Calculated properties

r2SCAN with HSE06 band edges run on film of La on InAlAs2(001) (remark: this method failed a lab check: a barrier's change between two contacts on one III–V crystal; this method failed a lab check: a barrier's change between two nitrides or other such compounds on Si or Ge) finished: electron injection barrier = -0.01 eV